Computed values

Within r²SCAN+rVV10, the ligand transfer Cl* + Ga(CH3)3 → CH3* + GaCl(CH3)2, which hands CH3 to a top Hf atom (originally bonded to 4 O and 3 Cl) on chlorinated monoclinic HfO2(-111) surface at a Cl coverage of 9.2 nm⁻² (simulation cell with a 1.31 nm² cross-section parallel to the surface) (remark: a far lower form of the product probably exists; includes the strain of a crowded layer) is found to have a length of the new C-Hf bond in the product of 2.39 Å.
the fcc Ir Σ9 (221)[1-10] symmetrical tilt grain boundary containing Ta (solute in place of Ir, solute density per area 4.51 nm⁻²) was studied in r²SCAN + Landauer transport (remark: this method missed its lab check on pure metals' clean boundaries; may not be converged), where its specific resistance added to the clean boundary's equals 0.288 fΩ m², its specific resistance equals 0.922 fΩ m², its mean electron reflection probability equals 64.3 % and its Landauer conductance per area equals 0.6974 ×10¹⁵ S/m².
the reaction MoCl4* → MoCl3* + Cl* on Si-terminated Mo3Si(110) precovered with 7.4 Cl per nm² (1.35 nm² cell) was studied in r²SCAN+rVV10//rev-vdW-DF2 (remark: the same calculation in rev-vdW-DF2 missed its lab check on clean surfaces' barriers; the layer rearranges into a higher form than its reference, and a lower one may exist; any barrier to entering the layer is left out), where its energy of the transition state relative to the gas-phase reactant equals -0.08 eV.
Zr on Al's site next to interstitial H in wurtzite AlN [P63mc] (charge +1, spin 1/2, about Cs symmetry, nucleus: N with 4 Al at 1.89 to 1.90 Å, 2.29 Å from the atom with the most spin) was studied in r²SCAN on HSE06 geometries (remark: this charge is never the stable one; in a test radical the isotropic part was over 25% off the all-electron value), where its isotropic ¹⁴N hyperfine coupling a equals 10.1 MHz and its axial ¹⁴N hyperfine coupling b (A∥ = a + 2b) equals 3.86 MHz.
the reaction Rh(EtCp)(cod)* → Rh(cyclo[CH2CH2CHCHCH2CHCHCH])(EtCp)* + H* on Rh(111) precovered with 7.6 O per nm² (1.57 nm² cell, cod: 1,5-cyclooctadiene) was studied in harmonic transition-state theory on rev-vdW-DF2 (remark: this method missed its lab check on clean surfaces' barriers; the layer has a lower arrangement that the search missed; the layer rearranges into a higher form than its reference, and a lower one may exist; the search may have missed a lower arrangement of the layer; any barrier to entering the layer is left out; may be too fast, as any rise to the separated fragments isn't counted), where its log10 of the reaction probability per collision from the gas (300 °C, if the layer doesn't block it) equals -0.5.
a 5-layer stack of InSe in AbbA CaaC AbbA BccB CaaC stacking (sites lettered from the bottom, anions in capitals) was studied in r²SCAN+rVV10 (remark: not checked against measurements), where its mean electrostatic potential at layer 2's atoms minus layer 1's (from the bottom) equals 16.8 mV, its electron transfer upward from layer 1 to layer 2 equals -0.46 ×10¹² cm⁻², its mean electrostatic potential at layer 3's atoms minus layer 2's (from the bottom) equals -0.4 mV, its electron transfer upward from layer 2 to layer 3 equals 0.31 ×10¹² cm⁻², its mean electrostatic potential at layer 4's atoms minus layer 3's (from the bottom) equals -1.7 mV and its electron transfer upward from layer 3 to layer 4 equals 0.31 ×10¹² cm⁻².
Within LDA on r²SCAN+rVV10 geometries, a shorted capacitor of polar (Pca21) ZrO2 (001) between Mo(110) electrodes (8 cation planes thick, bcc Mo strained to fit the film, abrupt single-domain model, polarization counted from cubic fluorite, with 1/2 N added for each outermost cation at its top interface, polarized away from the top interface) (remark: not checked against measurements) is found to have a shift of the top interface's electron barrier from the stoichiometric interface's of 0.10 eV.
a near-interface V_As in a pseudomorphic Al0.25Ga0.75As/GaAs(001) heterostructure (in the Al0.25Ga0.75As, 5.0 Å away from interface 1, site bonded to 1 aluminum and 3 gallium atoms) was studied in HISS (remark: one site in one model; the same calculation in HSE06 missed its lab check), where its effective correlation energy U (charge +2) equals -0.26 eV.
A fluorine–vacancy defect pair (F_C–Vac_C) in 4H-carborundum (on two quasi-cubic C lattice sites, total spin moment 1 μB in the +2 charge state and 0 μB in the +1 charge state, a metastable rather than ground state in the +1 charge state) was studied in DD-r²SCAN (remark: such values missed their lab check), where its vertical emission energy if radiative (electron capture at charge +2) equals 1.45 eV, its vertical photoionization energy (electron release from charge +1) equals 2.50 eV, its vertical emission energy if radiative (hole capture at charge +1) equals 1.00 eV and its vertical photoionization energy (hole release from charge +2) equals 2.05 eV.
the TaN(10-11) surface reaction Ta(CH3)(NH)Cl* → Ta(CH3)(NH)* + Cl* (ε phase, N-terminated slab) was studied in optB88-vdW//rev-vdW-DF2 (remark: the same calculation in rev-vdW-DF2 missed its lab check; an earlier saddle may be higher), where its activation barrier from the adsorbed reactant equals 0.89 eV.
Within rev-vdW-DF2, the band of the antisymmetric N-C stretch of CH3 bonded to N (the highest in wavenumber of 3 such; one mode per cell) at the reacting site after the step Ti(NMe2)4 → Ti(NMe2)3* + NMe2* on clean Ru(0001) (cell covering 1.0 square nanometres) (remark: the product may have lower forms) is found to have a mean length of the stretching bonds of 1.449 Å.
A carbon–scandium defect pair (C_O–Sc_Zr) in baddeleyite (zirconium oxide) (charge 0, spin 1/2, on the O site with 3 Zr at a mean 2.09 Å, about C1 symmetry, nucleus: C with 1 O at 1.41 Å, 3 Zr at 2.22 to 2.81 Å and 1 Sc at 2.30 Å, part of the defect and with the most spin) was studied in HSE06 (remark: this charge is never the stable one), where its isotropic ¹³C hyperfine coupling a equals 73.5 MHz, its axial ¹³C hyperfine coupling b (A∥ = a + 2b) equals 58.6 MHz, its net spin on the atom (in its Voronoi cell) equals 0.637 electrons, its net s spin on the atom (in its PAW sphere) equals 0.021 electrons and its net p spin on the atom (in its PAW sphere) equals 0.321 electrons.
The recoil ejection of GaCl from the surface of rearranged form of amorphous InGaZnO4 with OH, then modified (added HCl: 1.7 per nm²) (kick along the outward normal to the group GaCl as a whole, which has 3 Ga-O bonds to the surface and whose Ga lies 1.71 Å below the highest atom, 1.16 nm² cell at 0 K) was studied in RPBE on r²SCAN geometries (remark: not checked against measurements; a learned potential made the glass), where its frozen-atom removal energy (to take neutral GaCl far away with every atom frozen) equals 6.70 eV.
An In atom (bonded to 6 O at 2.03 to 2.23 Å) in a-InGaO (In:Ga = 1:1) (quenched structure 7, no defects) was studied in LAK on r²SCAN geometries (remark: such values missed their lab check, which had only other elements; a learned potential made the glass; the sign means little, as η is near 1), where its quadrupole coupling C_Q of ¹¹⁵In equals 113 MHz.
An O atom (bonded to 3 In and 1 Zn; 2.96 Å from the defect) at an O vacancy with one H 2.6 Å away (charge -1; as H on metal; the missing O was bonded to 3 In and 1 Zn; the metals nearest to the vacant site are Ga at 1.7 Å, In at 1.7 Å, In at 2.5 Å, In at 2.9 Å and Zn at 3.2 Å) in amorphous 4:1:1 indium-gallium-zinc oxide was studied in r²SCAN (remark: such values missed their lab check; a learned potential made the glass; metals trap two of the electrons, and in HSE06 such forms are almost never as stable as charge +1), where its quadrupole coupling C_Q of ¹⁷O equals 2.08 MHz and its field-gradient asymmetry η equals 0.42.
Within r²SCAN, InP [P63mc] (wurtzite structure, in tension along [2-1-10], other stresses relaxed) is found to have a true tensile stress (at 15% tensile strain) of 9.49 GPa, a true tensile stress (at 17.5% tensile strain) of 10.2 GPa, a true tensile stress (at 20% tensile strain) of 10.7 GPa, a true tensile stress (at 22.5% tensile strain) of 11.1 GPa, a true tensile stress (at 25% tensile strain) of 11.3 GPa and a true tensile stress (at 27.5% tensile strain) of 11.3 GPa.